{"compound": "splitting of surface-bound CH3OH into surface-bound CH3O and one hydrogen adatom on rhodium (211) precovered with methylcyclopentadienyl at an areal density of 1.7 nm⁻²", "system": "simulation cell of 1.78 nm² in the surface plane", "method": "optB88-vdW//rev-vdW-DF2", "remark": "not checked against measurements; the layer has a lower arrangement that the search missed", "reaction energy at infinite separation of the adsorbed species [eV]": -0.48}
{"compound": "the reaction SiF2* → SiF* + F* on Ir(100)", "method": "RPBE//rev-vdW-DF2", "remark": "not checked against measurements", "reaction energy at infinite separation of the adsorbed species [eV]": 0.41}
{"compound": "reaction Al(CH3CH(CH2)CH3)(Me-amd)* → Al(Me-amd)* + CH3CH(CH2)CH3* on Al-terminated NiAl(100)", "system": "Me-amd: N,N'-dimethylacetamidinate", "method": "RPBE//rev-vdW-DF2", "remark": "this method puts whole depositions too far uphill", "reaction energy at infinite separation of the adsorbed species [eV]": 0.14}
{"compound": "surface reaction CH3OH(ads) → CH3(ads) + OH(ads) on CO-covered Mo(110) (7.1 CO per nm²)", "system": "simulation cell of 1.12 nm² in the surface plane", "method": "optB88-vdW//rev-vdW-DF2", "remark": "not checked against measurements", "reaction energy at infinite separation of the adsorbed species [eV]": -1.41}
{"compound": "Br loss from SiBr2* to give SiBr* and Br* on the Si-terminated (210) facet of HfSi (axis convention b < c < a)", "method": "RPBE//rev-vdW-DF2", "remark": "not checked against measurements", "reaction energy at infinite separation of the adsorbed species [eV]": -0.34}
{"compound": "reaction Cu(CH3)* + H* → Cu* + CH4* on Al/Cu-terminated θ-CuAl2(101)", "method": "r2SCAN+rVV10//rev-vdW-DF2", "remark": "this method puts whole depositions too far uphill", "reaction energy at infinite separation of the adsorbed species [eV]": -0.12}
{"compound": "reaction SiH3Cl* → SiH2Cl* + H* on Si-terminated CoSi2(111) precovered with 2.7 Me-amd per nm²", "system": "1.49 nm² cell, Me-amd: N,N'-dimethylacetamidinate", "method": "optB88-vdW//rev-vdW-DF2", "remark": "not checked against measurements; the layer rearranges into a lower form than its reference; the layer has a lower arrangement that the search missed", "reaction energy at infinite separation of the adsorbed species [eV]": -1.14}